Simulation summary

(101) Pb4SiGe surface (P4/mmm, no. 123), 16.6 Å thin film | DFT-PBE | computed band gap E_g: 0.00 eV
CeFeNiSi (Cmcm), (001) surface, 4.0 Å film | DFT-PBE | work function Φ: 3.84 eV
Hf3Ti2N5 (C2/m, no. 12), C dopant on a N site (C(N)) (site 1 of 3), 1/15 substitution | SevenNet-0 (machine-learned potential) | substitution energy E_sub: 1.42 eV
(010) ScTiN2 surface (Pmmn, no. 59), 6.6 Å thin film | DFT (LDA) | average DOS within approximately ±0.2 eV of the Fermi level: 0.301 states/eV per atom
(100) FeNiB2 surface (Pmn21, no. 31), 9.2 Å thin film | DFT-PBEsol (remark: doubtful) | work function Φ: 5.18 eV
Mg5Zn2O7 (C2/m, no. 12) | DFT-PBEsol | min. optical phonon freq. at Γ (imag. as negative): 149.9 cm⁻¹
HfZr2Ti3N6 (Cm) | rev-vdW-DF2 (remark: doubtful: it includes the strain energy of another functional's geometry) | heat of formation: -1.92 eV per atom
Zn3In2S6 (P3m1, no. 156), neutral In-site vacancy (V(In)) (6-fold site), periodic cell with 33 atoms | r²SCAN+D3(BJ) | average displacement of first-nearest-neighbor atoms away from the defect site: -0.056 angstrom | max. displacement of host atoms: 0.163 angstrom
(010) Hg2ZnTe3 surface (Imm2, no. 44), 6.9 Å thin film | DFT-r2SCAN | valence band maximum below the vacuum level: 5.21 eV
MgZnSSe (P3m1, no. 156) | PBE0@PBE | computed band gap E_g: 3.38 eV
(10-10) C14 HfAl2 surface (P63/mmc, no. 194), 13.5 Å thin film | DFT-PBEsol | surface energy σ: 1.86 J m⁻²
WMoB4 (R3m), C substituting for B (site 3 of 4), 25% C | DFT-PBE | average DOS within approximately ±0.4 eV of the Fermi level: 0.406 states/eV per atom
(11-20) digallium trisulfide surface (R-3, no. 148), 6.2 Å thin film | DFT-PBE (remark: doubtful: the cells may differ in a second way, such as a distortion that only some of them made, so their differences needn't come from the stated change) | surface energy σ: -0.07 J m⁻²
cadmium monoxide (Fm-3m, no. 225) | DFT-HSE06 | computed band gap E_g: 0.93 eV [observed: optical gap = 2.5 eV (direct)]
(110) Ta2NbC2Si surface (I4mm, no. 107), 8.7 Å thin film | PET-OMat-S (machine-learned potential) | surface energy σ: 1.57 J m⁻²
2H-stannic sulfide, ultrathin sheet, 4 ML | PBE+D3(BJ) | valence band maximum below the vacuum level: 6.63 eV [observed: SnS2 (P-3m1): ionisation energy = 6.44 eV (single crystal, 300 K, slight surface contamination, possible band bending, XPS)]
Sr4Se3S (Pm-3m), neutral S interstitial, 32-atom cell, from the pure elements | DFT-r2SCAN | formation enthalpy: 0.98 eV
(100) Sc2InN3 surface (P21/m, no. 11), 16.6 Å thin film | DFT-PBE (remark: doubtful: it includes the strain energy of another functional's geometry) | surface energy σ: 2.36 J m⁻²
O1-NiO2 (P-3m1), sheet, 1 layer | HSE03 | computed direct gap E_g,dir: 3.013 eV
Ga2TeSe (P-6m2, no. 187), As dopant on a Te site (As(Te)), 1/8 substitution | PBE+D3(BJ) | lattice constant a: 3.934 angstrom | lattice constant c: 15.89 angstrom | ⟨d⟩ from the doped site to its 3 NNs: 2.430 angstrom | ΔV/V (per-atom volumes): -2.238 %
PbSnSe2 (R-3m), neutral Se-on-Sn antisite, 28-atom cell, from the pure elements | PET-MAD-S 1.6 (machine-learned potential) | formation enthalpy: 1.87 eV
Li2AgPb, (110) film, about 9 Å thick, with Mg for the outermost Pb | DFT-PBEsol | average DOS within approximately ±0.2 eV of the Fermi level: 0.358 states/eV per atom
Ta2PdS6 (C2/m, no. 12) | DFT (LDA) | average DOS within approximately ±0.2 eV of the Fermi level: 0.154 states/eV per atom
Cd2HgS3 (I-4m2, no. 119), neutral Hg self-interstitial (Hg(i)), biaxially strained by +1% in the (001) plane, cell of 30 atoms | DFT-PBEsol | max. displacement of host atoms: 1.173 angstrom
CdPb3O4 (P4mm, no. 99) | PBE+D3(BJ) | computed direct gap E_g,dir: 1.617 eV
(010) M-type lutetium orthotantalate surface, 10.9 Å thin film | HSE06@PBE | computed band gap E_g: 5.56 eV
chalcopyrite MgSiP2 (I-42d), neutral P vacancy, 32-atom cell, from the pure elements | DFT-PBEsol | formation enthalpy: 2.90 eV
HfTiSi2 (Pmc21), (010) surface, 15.4 Å film | DFT (LDA) (remark: doubtful: it includes the strain energy of another functional's geometry) | surface energy σ: 2.90 J m⁻²
SnGe (Pmma), (001) surface, 18.8 Å film, hydrogen-capped | PBE+D3(BJ) (remark: doubtful) | average DOS within approximately ±0.2 eV of the Fermi level: 0.053 states/eV per atom
PtZn2 (Fm-3m), Cu substituting for Pt, 1 in 8 | DFT-PBE | average DOS within approximately ±0.4 eV of the Fermi level: 0.328 states/eV per atom
silicon(IV) oxide, thin (001)-oriented layer, ≈9 Å thick, O → Se substitution at the outermost O sites | DFT (LDA) | mean nearest-neighbor separation: 1.674 angstrom | z_max − z_min of the atomic positions: 9.195 angstrom | nearest-neighbour distance from a substitution site to the rest of the slab: 2.074 angstrom
CaInAl2As (P3m1, no. 156) | DFT-PBE (remark: doubtful: the cell is unstable against strain in DFT) | single-crystal elastic constant C11: 35.05 GPa | single-crystal elastic constant C12: 71.76 GPa | single-crystal elastic constant C13: 29.52 GPa | single-crystal elastic constant C33: 65.71 GPa | single-crystal elastic constant C44: 5.17 GPa